DFT results

## cubic diamond (C), Cl_i
DD-RSH-CAM results
distance from the Cl atom to its nearest neighbour, C (charge +1): 1.50 Å
distance from the Cl atom to its nearest neighbour, C (charge 0): 1.49 Å
distance from the Cl atom to its nearest neighbour, C (charge -1): 1.46 Å